Simulation summary

At the AMSET without the carriers' screening of phonons (r2SCAN's bands fitted to HSE06's, with spin-orbit coupling) level, Ga4GeSb2Te [I-42m, tetragonal] shows an AMSET-calculated p-type power factor maximized over carrier concentration at 600 K of 38.4 μW/(cm K²), an AMSET thermopower at 600 K for 10¹⁹ cm⁻³ hole doping of 320 μV K⁻¹, a maximum p-type thermoelectric figure of merit at 600 K (assumed κL) of 1.12, a 1/τ_POP (holes, pure crystal, 600 K) of 20.0 per ps, a ratio of POP to total scattering rate for holes in the pristine crystal at T = 600 K of 81 % and a ratio of the maximum p-type power factor along the best axis to the worst-axis power factor at the same carrier concentration (AMSET, 600 K) of 1.1.